First-principles data

Task: estimate the r²SCAN+D3(BJ) result for AlGa₅N₃P₃ (Cm).
Answer: average distance from Al to the nearest atom 1.866 Å and average distance from Ga to the nearest atom 2.037 Å